Formula; System; Theory; Remark; Result
interstitial O in the HfSiO₄/Si(001) interface region; 0.5 Å inside the Si at interface 2, the lower (001) face against HfSiO₄, bonds to 3 Si in the +2 charge state and to 2 Si in the -2 charge state; hybrid DFT (HSE06); "one site in one model; its depth differs with its charge"; "total spin magnetic moment (q = +1) 1 Bohr magnetons; nearest-neighbour distance of the O atom (O–Si), q = +1 1.636 Å; IAO charge of the O atom, charge state +1 -0.88 e; highest Hirshfeld atomic spin density, on Si, q = +1 0.41 Bohr magnetons"
As vacancy near the interface of Al₂O₃ on As-terminated GaAs(001); 3.6 Å into the GaAs from interface 1, the upper As-terminated (001) face of GaAs against Al2O3, at a site bonded to 4 Ga; hybrid DFT (HSE06); one site in one model; "total spin magnetic moment (q = -1) 0.00 Bohr magnetons; nearest Ga–Ga spacing across the vacancy for q = -1 2.49 Å"
Ti_Ga near the a-Al₂O₃/a-InGa₃Zn₂O₈ interface; 0.4 Å from interface 1 in a-InGa₃Zn₂O₈, coordinated by 4 O; hybrid DFT (HSE06); one site in one model; "total spin magnetic moment (q = +1) 0.00 Bohr magnetons; nearest-neighbour distance of the Ti atom (Ti–O), q = +1 1.783 Å; IAO charge of the Ti atom, charge state +1 1.57 e"
interstitial H near the interface of amorphous HfO2 on monolayer WS2; 0.4 Å into the monolayer WS2 from interface 1, bonded to 1 O at charge +1, bonded to 1 Hf at charge -1; HSE06+D3(BJ); one site in one model; "total spin magnetic moment (q = 0) 1 Bohr magnetons; nearest-neighbour distance of the H atom (H–S), q = 0 1.415 Å; IAO charge of the H atom, charge state 0 0.02 e; highest Hirshfeld atomic spin density, on W, q = 0 0.51 Bohr magnetons"
missing nitrogen atom with 2 added fluorine atoms near the interface of SiO₂ with the polar faces of GaN; distance from interface 1 1.3 Å, within GaN, (0001) Ga-face in contact with SiO₂; hybrid DFT (HSE06); one site in one model; "total spin magnetic moment (q = 0) 1 Bohr magnetons; highest Hirshfeld atomic spin density, on Ga, q = 0 0.56 Bohr magnetons"
a Si vacancy near the interface of SiO2 on the polar faces of 4H-SiC (model 3); 0.6 Å into the 4H-SiC from interface 1, the Si face, (0001), of 4H-SiC against SiO2, at a site bonded to 3 C + 1 O; hybrid DFT (HSE06); "one site in one model; the defect moves or rebonds away from this site; its rebonding leaves an atom further out short of a bond"; "total spin magnetic moment (q = +2) 0.00 Bohr magnetons; shortest O-C internuclear distance across the vacancy with the defect in charge state +2 1.23 Å"
Si on Ga's site with added H near the interface of Al2O3 on Al0.25Ga0.75N(0001); distance from interface 1 3.4 Å, within Al₀.₂₅Ga₀.₇₅N, (0001) Ga-face in contact with Al₂O₃; hybrid DFT (HSE06); "one site in one model; the passivant doesn't stay bonded at the defect"; total spin magnetic moment (q = +2) 0.00 Bohr magnetons
one N atom on free-standing graphene with a Stone-Wales defect; at its deepest site; RPBE-D3(0) on r2SCAN+rVV10 geometries; "bonds of the sheet break open; new bonds form within the sheet"; total magnetization 1 Bohr magnetons
As_Ga near the HfO₂/GaAs(110) interface; 4.9 Å into GaAs from interface 2, lower (110) face of GaAs against HfO₂, site bonded to 4 As; hybrid DFT (HSE06); one site in one model; "total spin magnetic moment (q = -1) 1 Bohr magnetons; shortest bond distance from the As atom, to a neighboring As, charge state -1 2.464 Å; IAO charge of the As atom, charge state -1 0.09 e; highest Hirshfeld atomic spin density, on As, q = -1 0.27 Bohr magnetons"
substitutional S on the O site near the interface of amorphous HfO₂ on monolayer MoS₂; 0.9 Å from interface 2 in a-HfO₂, coordinated by 3 Hf; HSE06+D3(BJ); one site in one model; "total spin magnetic moment (q = +4) 0.00 Bohr magnetons; nearest-neighbour distance of the S atom (S–O), q = +4 1.606 Å; IAO charge of the S atom, charge state +4 0.85 e"
interstitial H near the interface of pseudomorphic Al0.5Ga0.5N on GaN(0001); 0.1 Å into the Al0.5Ga0.5N from interface 2, the N face, (000-1), of GaN against Al0.5Ga0.5N, bonded to 1 Ga + 1 N at charge +1, bonded to 2 Al + 1 Ga at charge -1; hybrid DFT (HSE06); one site in one model; "total spin magnetic moment (q = +1) 0.00 Bohr magnetons; nearest-neighbour distance of the H atom (H–N), q = +1 1.004 Å; IAO charge of the H atom, charge state +1 0.24 e"
O vacancy near the amorphous SiO₂/β-Ga₂O₃(-201) interface; 6.1 Å from interface 1 on the β-Ga₂O₃ side, 4-fold Ga-coordinated site; hybrid DFT (HSE06); one site in one model; "total spin magnetic moment (q = +2) 0.00 Bohr magnetons; nearest Ga–Ga spacing across the vacancy for q = +2 3.36 Å"
one H atom on free-standing monolayer h-BN with a Stone-Wales defect; the relaxed defect's two sides differ, and one is called the upper, where it lands from above; RPBE-D3(0) on r2SCAN+rVV10 geometries; the atom heals the defect; total magnetization 1 Bohr magnetons
an O vacancy with added S near the interface of HfO2 on Si(001); 0.3 Å into the amorphous HfO2 from interface 1, the upper (001) face of Si against HfO2; hybrid DFT (HSE06); one site in one model; "total spin magnetic moment (q = +2) 0.00 Bohr magnetons; nearest-neighbour distance of the S atom (S–Si), q = +2 2.127 Å; IAO charge of the S atom, charge state +2 -0.37 e"
Ti on S's site in free-standing monolayer 1T-HfS2; -; hybrid DFT (HSE06); "the same atoms are lower as another defect; the spin is unsure; such sites, shapes and spins missed their lab check"; total spin moment, charge state 0 2 Bohr magnetons
V_O + N near the interface of a-HfO₂ on a-Al₂O₃; a-Al₂O₃ side of interface 1, d = 0.1 Å; hybrid DFT (HSE06); "one site in one model; its depth differs with its charge"; "total spin magnetic moment (q = +2) 1 Bohr magnetons; nearest-neighbour distance of the N atom (N–O), q = +2 1.344 Å; IAO charge of the N atom, charge state +2 -0.32 e; highest Hirshfeld atomic spin density, on N, q = +2 0.62 Bohr magnetons"
O vacancy near the nitrided SiO₂/Si(110) interface; 0.6 Å from interface 1 in a-SiO₂, coordinated by 2 Si; hybrid DFT (HSE06); one site in one model; "total spin magnetic moment (q = 0) 0.00 Bohr magnetons; nearest Si–Si spacing across the vacancy for q = 0 2.44 Å"
an O vacancy with 2 N in place of 2 O beside it near the interface of Al2O3 on GaN(0001); 0.8 Å into the amorphous Al2O3 from interface 1, the Ga face, (0001), of GaN against Al2O3; hybrid DFT (HSE06); "one site in one model; its depth differs with its charge"; "total spin magnetic moment (q = -1) 1 Bohr magnetons; highest Hirshfeld atomic spin density, on Ga, q = -1 0.43 Bohr magnetons"
V_O + N near the interface of a-ZrO₂ on a-Al₂O₃; a-Al₂O₃ side of interface 1, d = 0.1 Å; hybrid DFT (HSE06); one site in one model; "total spin magnetic moment (q = +3) 2 Bohr magnetons; nearest-neighbour distance of the N atom (N–O), q = +3 1.247 Å; IAO charge of the N atom, charge state +3 -0.07 e; highest Hirshfeld atomic spin density, on N, q = +3 1.13 Bohr magnetons"
one Si atom on free-standing monolayer 1H-WSe₂ with two Se vacancies, one in each face and as close as they can be; TS geometry for crossing the membrane; r2SCAN+rVV10; bonds of the sheet break open; total magnetization 0.00 Bohr magnetons
carbon on the oxygen site with added hydrogen near the interface of a-HfO₂ on a-In₂O₃; a-In₂O₃ side of interface 1, d = 2.3 Å; hybrid DFT (HSE06); one site in one model; "total spin magnetic moment (q = +4) 1 Bohr magnetons; highest Hirshfeld atomic spin density, on C, q = +4 0.28 Bohr magnetons"
Ga on Si's site near the interface of Si3N4 on the polar faces of Al0.25Ga0.75N; 5.6 Å into the amorphous Si3N4 from interface 1, the metal face, (0001), of Al0.25Ga0.75N against Si3N4, at a site bonded to 4 N; hybrid DFT (HSE06); one site in one model; "total spin magnetic moment (q = +1) 0.00 Bohr magnetons; nearest-neighbour distance of the Ga atom (Ga–N), q = +1 1.823 Å; IAO charge of the Ga atom, charge state +1 0.86 e"
Si on N's site with added H near the interface of Si3N4 on the polar faces of GaN; distance from interface 1 3.9 Å, within GaN, (0001) Ga-face in contact with Si₃N₄; hybrid DFT (HSE06); "one site in one model; its depth differs with its charge"; total spin magnetic moment (q = +2) 0.00 Bohr magnetons
one H atom on free-standing graphene with one O_4V_2 centre (a divacancy whose 4 rim atoms are O); landing-site geometry; HSE06-D3(BJ) on r2SCAN+rVV10 geometries; -; total magnetization 1 Bohr magnetons
V_O–N pair near the orthorhombic HfO₂(100)/amorphous SiO₂ heterointerface; d = 0.7 Å from interface 1, in the o-HfO₂ region; hybrid DFT (HSE06); "one site in one model; the defect moves or rebonds away from this site"; "total spin magnetic moment (q = +3) 0.00 Bohr magnetons; nearest-neighbour distance of the N atom (N–O), q = +3 1.421 Å; IAO charge of the N atom, charge state +3 -0.15 e"
Bi substitutional at the Mo site of freestanding single-layer 2H-MoTe₂; -; hybrid DFT (HSE06); "the spin is unsure; such sites, shapes and spins missed their lab check"; "total spin moment, charge state +1 2 Bohr magnetons; total spin moment, charge state 0 3 Bohr magnetons"
V_O near the SiO₂/relaxed Si₀.₇₅Ge₀.₂₅(001) interface; 3.1 Å from interface 1 in a-SiO₂, coordinated by 2 Si; hybrid DFT (HSE06); one site in one model; "total spin magnetic moment (q = +1) 1 Bohr magnetons; nearest Si–Si spacing across the vacancy for q = +1 4.25 Å; highest Hirshfeld atomic spin density, on Si, q = +1 0.67 Bohr magnetons"
tin on the gallium site with added fluorine near the interface of a-HfO₂ on a-InGaZnO₄; a-InGaZnO₄ side of interface 1, d = 1.1 Å; hybrid DFT (HSE06); "one site in one model; the passivant doesn't stay bonded at the defect"; total spin magnetic moment (q = +2) 0.00 Bohr magnetons
single P atom on suspended monolayer h-BN with a tetravacancy formed by removing one N and its three nearest neighbours, its 6 edge atoms substituted by O; landing-site geometry; r2SCAN+rVV10; -; total magnetization 3 Bohr magnetons
Zn_Al near the a-Al₂O₃/a-InGaZnO₄ interface; 0.4 Å from interface 2 in a-Al₂O₃, coordinated by 4 O; hybrid DFT (HSE06); one site in one model; "total spin magnetic moment (q = -1) 0.00 Bohr magnetons; nearest-neighbour distance of the Zn atom (Zn–O), q = -1 1.870 Å; IAO charge of the Zn atom, charge state -1 1.53 e"
substitutional Mo on the Si site near the interface of amorphous SiO₂ on monolayer MoS₂; 6.9 Å from interface 2 in a-SiO₂, coordinated by 4 O; HSE06+D3(BJ); one site in one model; "total spin magnetic moment (q = +1) 1 Bohr magnetons; nearest-neighbour distance of the Mo atom (Mo–O), q = +1 1.797 Å; IAO charge of the Mo atom, charge state +1 1.82 e; highest Hirshfeld atomic spin density, on Mo, q = +1 0.77 Bohr magnetons"
free-standing monolayer h-BN with a six-atom hole (one ring); periodic sheet of 66 atoms per cell; r2SCAN+rVV10; -; "total magnetization 0.00 Bohr magnetons; radius of the widest straight channel through the sheet (to the nuclei) 2.83 Å; out-of-plane buckling 0.04 Å; largest displacement of an atom as the defect relaxes 0.34 Å"